Simulation summary

compound & functional & remark & result \\
\hline
CuInSe2, doped with 10^20.3 cm⁻³ Zn, grown at 950 °C with anion share 0.8 and copper share 1 & HSE with 33% exact exchange & - & acceptor ionization energy 0.0386 eV; base-10 logarithm of the equilibrium solubility in cm⁻³ 21.15; solute supersaturation Δμ -0.218 eV \\
as-grown cubic GaN with 10^16 cm⁻³ Mg doping (growth conditions: 950 °C, anion share 0.7) & our DFT code (r²SCAN) & - & acceptor ionization energy 0.127 eV \\
AlSb with 30% GaSb, doped with 10^20.35 cm⁻³ Be, grown at 700 °C with anion share 0.6 and 10^−3 bar of hydrogen, annealed at 350 °C & HSE (33% exact exchange) with PBEsol spin-orbit shift & - & acceptor ionization energy 0.0242 eV \\
ZnTe grown at 1000 °C with anion share 1, incorporating 10% CdTe and 10^20.7 lithium atoms per cm³ & our DFT code (r²SCAN) & - & acceptor ionization energy 0.0452 eV \\
4H-SiC, doped with 10^18.4 cm⁻³ Al, grown at 1700 °C with anion share 1 & HSE06 with charged-cell correction & - & acceptor ionization energy 0.213 eV \\
cubic BN, doped with 10^18.95 cm⁻³ Be, grown at 1700 °C with anion share 1 & VASP (PBEsol with hybrid band edges) & - & acceptor ionization energy 0.378 eV \\
GaP with Mg impurities at 10^17.05 cm⁻³, grown at 850 °C under conditions corresponding to 0.55 on a scale from anion-poor (0) to anion-rich (1) & HSE (33% exact exchange) with charged-cell correction & - & acceptor ionization energy 0.0392 eV \\
Si with 20% Ge, doped with 10^20 cm⁻³ Ga, grown at 900 °C & HSE (25% exact exchange in Si, 33% in Ge) & - & acceptor ionization energy 0.0430 eV \\
WSe$_2$ with As impurities at 10^18.9 cm⁻³, grown at 1025 °C under conditions corresponding to 0.25 on a scale from anion-poor (0) to anion-rich (1) & HSE06 with charged-cell correction & - & acceptor ionization energy 0.158 eV \\
GaSe with Cd impurities at 10^16.1 cm⁻³, grown at 500 °C under conditions corresponding to 1 on a scale from anion-poor (0) to anion-rich (1) & HSE06 with PBEsol spin-orbit shift & - & acceptor ionization energy 0.256 eV \\
SnO$_2$ doped with gallium (10^16.3 atoms/cm³) and bismuth (10^16 atoms/cm³) and grown in 10^0 bar of hydrogen at 600 °C and anion share 1 & VASP (PBEsol) & hydrogen from H2 or its compound with the anion, whichever gives it the lower chemical potential & acceptor ionization energy 0.147 eV \\
SnSe, doped with 10^20.15 cm⁻³ Na, grown at 490 °C with anion share 1 & HSE (33% exact exchange) & - & acceptor ionization energy 0.00300 eV \\
beryllium-doped GaP with a dopant concentration of 10^17.7 cm⁻³, annealed at 500 °C after growth at 900 °C, an anion share of 0.45 and a hydrogen partial pressure of 10^−2 bar & HSE (33% exact exchange) with charged-cell correction & - & acceptor ionization energy 0.0392 eV \\
ZnTe with P impurities at 10^17 cm⁻³, grown at 900 °C under conditions corresponding to 0.4 on a scale from anion-poor (0) to anion-rich (1) & HSE (33% exchange) with PBEsol spin-orbit shift & - & acceptor ionization energy 0.0447 eV \\
WSe2, doped with 10^20.64 cm⁻³ Nb, grown at 1100 °C with anion share 0.7 & HSE06 with charged-cell correction & - & acceptor ionization energy 0.139 eV \\
GaAs with Be impurities at 10^18.7 cm⁻³, grown at 900 °C under conditions corresponding to 0 on a scale from anion-poor (0) to anion-rich (1) & HSE (33% exact exchange) with Kumagai-Oba correction & - & acceptor ionization energy 0.0205 eV \\